First-principles data

crystal & symmetry & system & theory & ionization potential [eV] \\
\hline
rhombohedral SrCaNI & R-3m, rhombohedral & (11-20) surface, film thickness 3.9 Å & HSE06 hybrid DFT & 3.68 \\